DFT results

Calculations on the ZnSe/AlP₀.₈₇₅As₀.₁₂₅ heterojunction on GaAs₀.₃₄P₀.₆₆(110) with HSE06 + spin-orbit coupling (remark: this method failed a lab check: barrier for electrons) yield an electron barrier from the first layer into the second layer of -0.261 eV.
Calculations on the B1 MgO(100)/cuprite Cu₂O(110) heterointerface with r2SCAN+rVV10 with HSE06 band edges yield a hole barrier from the film into the substrate of -1.13 eV and an electron barrier from the substrate into the film of 3.61 eV.
Calculations on Pnma LaInO3(100) on Amm2 BaTiO3(010) with r2SCAN+rVV10 with HSE06 band edges yield a hole barrier from the film into the substrate of -0.0404 eV and an electron barrier from the substrate into the film of 0.794 eV.
With r2SCAN+rVV10, we obtain for tetragonal CuInSe₂(110) covered by cubic LaPd₃(110) (remark: this method failed a lab check: work of separation) a separation work of 1.97 J/m^2.
With DFT-r2SCAN, we obtain for a GaP(110) slab a surface energy per unit area of 0.91 J/m^2. As measured, the (110) surface of GaP (F-43m) has a surface energy of 1.9 J/m² (zinc-blende, (110) face).
Calculations on hexagonal AlN(101̄0) with a trigonal Ta₂C(101̄0) overlayer with r2SCAN+rVV10 with HSE06 band edges (remark: this method failed a lab check: a barrier's change between two metals on one substrate) yield an Ec − EF at the interface of 2.59 eV and an EF − Ev at the interface of 3.06 eV.
Calculations on Fm-3m BaF2(110) on I-42d MgSiAs2(100), fit 2 with r2SCAN+rVV10 yield a separation work of 0.895 J/m^2, a shortest distance across the interface of 1.72 angstrom and an interface dipole of -2.76 eV.
Calculations on TiSi2 on BeTe(110) with r2SCAN with HSE06 band edges (remark: this method failed a lab check: a barrier's change between two contacts on one III–V crystal; this method failed a lab check: a barrier's change between two nitrides or other such compounds on Si or Ge) yield an Ec − EF at the interface of 1.87 eV and an EF − Ev at the interface of 0.536 eV.
Calculations on tetragonal Sr₃Ti₂O₇(001) covered by cubic Ir(100) with r2SCAN+rVV10 (remark: this method failed a lab check: work of separation) yield a separation work of 1.43 J/m^2.
With HSE06 + spin-orbit coupling, we obtain for the In₀.₀₆₂₅Ga₀.₉₃₇₅As₀.₆₈₇₅P₀.₃₁₂₅/AlP₀.₆₂₅As₀.₃₇₅ heterojunction on GaAs(001) an electron barrier from the first layer into the second layer of -0.249 eV, a hole barrier from the first layer into the second layer of 0.670 eV, a calculated band gap Eg of the first layer of 1.47 eV and a calculated band gap Eg of the second layer of 1.90 eV.
Calculations on cubic SiGe(110) covered by B1 LiF(100), fit 2 with r2SCAN+rVV10 yield a separation work of 0.192 J/m^2, a shortest distance across the interface of 2.99 angstrom and an interface dipole of -0.302 eV.
Calculations on P-3m1 MgCl2(0001) on R-3m KPrO2(0001) with r2SCAN+rVV10 yield a separation work of 0.155 J/m^2, a shortest distance across the interface of 3.42 angstrom and an interface dipole of 0.262 eV.
Calculations on the In₀.₃₁₂₅Ga₀.₆₈₇₅As₀.₅₆₂₅Sb₀.₄₃₇₅/AlAs heterojunction on In₀.₂₅Al₀.₇₅As(001) with HSE06 + spin-orbit coupling yield an electron barrier from the first layer into the second layer of 0.209 eV, a hole barrier from the first layer into the second layer of 1.15 eV, a calculated band gap Eg of the first layer of 0.466 eV and a calculated band gap Eg of the second layer of 1.82 eV.
Calculations on Fm-3m SrCl2(111) on R-3m CsICl2(01-12), fit 2 with r2SCAN+rVV10 with HSE06 band edges yield a hole barrier from the film into the substrate of -1.06 eV and an electron barrier from the substrate into the film of 2.38 eV.
With r2SCAN+rVV10 with HSE06 band edges, we obtain for Na(110)/La₂SiO₅(1̄01) (X1 oxyorthosilicate structure) an Ec − EF at the interface of 1.52 eV.
With r2SCAN+rVV10 with HSE06 band edges, we obtain for the cubic RbF(100)/rhombohedral RbTmS₂(101̄1) heterointerface (remark: 4f levels left out) a hole barrier from the film into the substrate of -2.42 eV and an electron barrier from the substrate into the film of 2.14 eV.
Calculations on the cubic ZnTe(110)/orthorhombic SrCaSi(100) heterointerface with r2SCAN+rVV10 with HSE06 band edges yield a hole barrier from the film into the substrate of -0.516 eV and an electron barrier from the substrate into the film of 0.676 eV.
Calculations on monoclinic CaGa₄O₇(100) covered by rutile-type RuO₂(101) with r2SCAN+rVV10 yield a shortest distance across the interface of 1.88 angstrom and an interface dipole of 0.276 eV.
With r2SCAN+rVV10, we obtain for rhombohedral BiFeO₃(112̄0) covered by cubic LaAlO₃(110) a separation work of 3.01 J/m^2, a shortest distance across the interface of 1.87 angstrom and an interface dipole of -0.675 eV.
Calculations on wurtz-stannite AgCd₂GaS₄(100) covered by cubic SrCl₂(110) with r2SCAN+rVV10 yield a separation work of 0.393 J/m^2, a shortest distance across the interface of 2.25 angstrom and an interface dipole of -1.12 eV.
With r2SCAN+rVV10, we obtain for orthorhombic AlInN₂(010) [wurtzite (10-10)] covered by B1 CdO(100) a separation work of 1.40 J/m^2, a shortest distance across the interface of 2.23 angstrom and an interface dipole of -1.09 eV.
With r2SCAN+rVV10, we obtain for P63/mmc PtSb(10-10) on Fm-3m MgO(100) a shortest distance across the interface of 3.01 angstrom and an interface dipole of 0.434 eV.
Calculations on Pm-3m Ba3SnO(110) on I4/mmm TiAl3(112) with r2SCAN+rVV10 yield a separation work of 0.867 J/m^2, a shortest distance across the interface of 3.14 angstrom and a contact potential difference (CPD) of -2.41 eV.
With r2SCAN+rVV10, we obtain for B2 YbIn(100) covered by α-W(110), fit 2 a separation work of 3.02 J/m^2, a shortest distance across the interface of 2.78 angstrom and a contact potential difference (CPD) of 0.916 eV.